First-principles data

According to r²SCAN with semicore states, a Zn atom (bonded to 4 O at 1.86 to 2.19 Å) in amorphous In-Ga-Zn oxide (In:Ga:Zn = 3:1:2) (defect-free, quenched sample 7) (remark: such values missed their lab check; a learned potential made the glass) has a C_Q(⁶⁷Zn) of -33.7 MHz.
According to HSE06 on r²SCAN geometries, a Zn atom (bonded to 4 O; 3.64 Å from the defect) at interstitial H (charge -1; as H on metal; nearest metals Zn at 1.7 Å, In at 2.0 Å, Zn at 3.0 Å, In at 3.0 Å and Zn at 3.5 Å) in amorphous In-Ga-Zn-O (In:Ga:Zn = 2:1:3) (remark: such values missed their lab check; a learned potential made the glass; usually not the lowest form at this charge) has a C_Q(⁶⁷Zn) of -28.6 MHz.
At the HSE06 on r²SCAN geometries level, a Zn atom (bonded to 4 O; 2.52 Å from the defect) at interstitial H (charge +1; as a hydroxyl; nearest metals Zn at 2.4 Å, Zn at 2.4 Å, Zn at 2.4 Å, Zn at 2.5 Å and Zn at 2.5 Å) in amorphous In-Zn oxide (In:Zn = 1:5) (remark: such values missed their lab check; a learned potential made the glass) shows a C_Q(⁶⁷Zn) of -23.0 MHz.
According to r2SCAN, a Zn atom (bonded to 4 O at 1.94 to 1.99 Å) in amorphous InGaZnO4 (cooled at 3 K/ps) (defect-free, quenched sample 2) (remark: such values missed their lab check; a learned potential made the glass) has a C_Q(⁶⁷Zn) of 20.2 MHz and an EFG tensor asymmetry of 0.54.
At the r2SCAN level, a Zn atom (bonded to 4 O; 2.80 Å from the defect) at interstitial H (charge +1; as a hydroxyl; nearest metals Zn at 2.4 Å, Zn at 2.6 Å, Zn at 2.6 Å, Zn at 2.6 Å and Zn at 2.7 Å) in amorphous gallium zinc oxide with an atomic Ga:Zn ratio of 1:5 (remark: such values missed their lab check; a learned potential made the glass; the sign means little, as η is near 1) shows a C_Q(⁶⁷Zn) of 17.6 MHz and an EFG tensor asymmetry of 0.94.
According to r2SCAN, a Zn atom (bonded to 4 O; to 5 O without the defect; 2.65 Å from the defect) at an O vacancy holding one H (charge -1; as H on metal; the missing O was bonded to 1 In and 3 Zn; nearest metals Zn at 1.5 Å, Zn at 1.7 Å, Zn at 1.8 Å, Zn at 2.6 Å and Zn at 2.9 Å) in amorphous indium zinc oxide with an atomic In:Zn ratio of 1:3 (remark: such values missed their lab check; a learned potential made the glass; metals trap two of the electrons, and in HSE06 such forms are almost never as stable as charge +1) has a C_Q(⁶⁷Zn) of 19.5 MHz and an EFG tensor asymmetry of 0.82.
At the r2SCAN level, a Zn atom (bonded to 4 O; 3.49 Å from the defect) at an O vacancy (charge 0; the missing O was bonded to 2 Ga and 1 Zn; nearest metals Ga at 1.6 Å, Ga at 1.6 Å, Zn at 2.9 Å, Zn at 3.4 Å and Zn at 3.4 Å) in amorphous Ga-Zn oxide (Ga:Zn = 1:2) (remark: such values missed their lab check; a learned potential made the glass; includes a lasting rearrangement of the glass) shows a C_Q(⁶⁷Zn) of -20.0 MHz and an EFG tensor asymmetry of 0.21.
According to r2SCAN, a Zn atom (bonded to 4 O; to 5 O without the defect; 2.57 Å from the defect) at an O vacancy (charge +2; the missing O was bonded to 2 In and 2 Zn; nearest metals Zn at 1.9 Å, In at 2.2 Å, In at 2.3 Å, Zn at 2.6 Å and Ga at 3.2 Å) in amorphous In-Ga-Zn-O (In:Ga:Zn = 5:1:6) (remark: such values missed their lab check; a learned potential made the glass) has a C_Q(⁶⁷Zn) of 24.9 MHz and an EFG tensor asymmetry of 0.88.
According to HSE06 on r²SCAN geometries, a Zn atom (bonded to 5 O; 3.65 Å from the defect) at an O vacancy (charge +2; the missing O was bonded to 4 In; nearest metals In at 2.3 Å, In at 2.3 Å, In at 2.6 Å, In at 2.6 Å and In at 3.3 Å) in amorphous In-Ga-Zn oxide (In:Ga:Zn = 4:2:3) (remark: such values missed their lab check; a learned potential made the glass) has a C_Q(⁶⁷Zn) of 9.4 MHz.
According to HSE06 on r²SCAN geometries, a Zn atom (neighbours O at 1.82 and 1.92 Å; H at 1.58 Å; nearest metal Zn at 2.78 Å; 1.58 Å from the defect) at interstitial H (charge -1; as H on metal; nearest metals Zn at 1.6 Å, Zn at 1.7 Å, Zn at 2.4 Å, Zn at 2.8 Å and Ga at 3.5 Å) in amorphous gallium zinc oxide with an atomic Ga:Zn ratio of 2:1 (remark: such values missed their lab check; a learned potential made the glass; usually not the lowest form at this charge; includes a lasting rearrangement of the glass) has a C_Q(⁶⁷Zn) of 57.8 MHz and an EFG tensor asymmetry of 0.46.
At the r2SCAN level, a Zn atom (bonded to 4 O; 3.87 Å from the defect) at an O vacancy holding two H (charge +2; as one H on metal and a hydroxyl; the missing O was bonded to 2 In and 1 Zn; nearest metals In at 2.0 Å, In at 2.1 Å, Zn at 2.3 Å, In at 3.2 Å and Zn at 3.3 Å) in amorphous In-Ga-Zn-O (In:Ga:Zn = 5:1:3) (remark: such values missed their lab check; a learned potential made the glass) shows a C_Q(⁶⁷Zn) of -30.2 MHz and an EFG tensor asymmetry of 0.54.
According to r2SCAN, a Zn atom (with a share of the trapped electrons; neighbours O at 1.91 and 1.97 Å; nearest metal In at 2.61 Å; 3.76 Å from the defect) at interstitial H (charge -1; as a hydroxyl; nearest metals Zn at 2.4 Å, Zn at 2.4 Å, Zn at 2.6 Å, Ga at 2.7 Å and Ga at 2.8 Å) in amorphous In-Ga-Zn oxide (In:Ga:Zn = 1:3:6) (remark: such values missed their lab check; a learned potential made the glass; metals trap two of the electrons, and in HSE06 such forms are almost never as stable as charge +1; includes a lasting rearrangement of the glass) has a C_Q(⁶⁷Zn) of 41.2 MHz and an EFG tensor asymmetry of 0.35.
At the LAK on r²SCAN geometries level, a Zn atom (bonded to 6 O at 2.05 to 2.33 Å) in amorphous In-Ga-Zn-O (In:Ga:Zn = 4:1:1) (defect-free, quenched sample 1) (remark: such values missed their lab check; a learned potential made the glass) shows a C_Q(⁶⁷Zn) of 10.7 MHz.
At the r2SCAN level, a Zn atom (bonded to 4 O at 1.86 to 2.10 Å) in amorphous In-Ga-Zn-O (In:Ga:Zn = 1:1:4) (defect-free, quenched sample 1) (remark: such values missed their lab check; a learned potential made the glass; the sign means little, as η is near 1) shows a C_Q(⁶⁷Zn) of 20.8 MHz and an EFG tensor asymmetry of 0.97.
According to r2SCAN, a Zn atom (bonded to 4 O; 2.60 Å from the defect) at an O vacancy holding one H (charge +1; as H on metal; the missing O was bonded to 3 In and 1 Zn; nearest metals In at 2.0 Å, In at 2.3 Å, In at 2.5 Å, Zn at 2.6 Å and Zn at 2.6 Å) in amorphous indium zinc oxide with an atomic In:Zn ratio of 1:1 (remark: such values missed their lab check; a learned potential made the glass; the sign means little, as η is near 1) has a C_Q(⁶⁷Zn) of -18.2 MHz and an EFG tensor asymmetry of 0.97.
According to r2SCAN, a Zn atom (bonded to 5 O at 1.93 to 2.21 Å) in amorphous In-Ga-Zn-O (In:Ga:Zn = 2:2:1) (defect-free, quenched sample 4) (remark: such values missed their lab check; a learned potential made the glass) has a C_Q(⁶⁷Zn) of -19.2 MHz and an EFG tensor asymmetry of 0.21.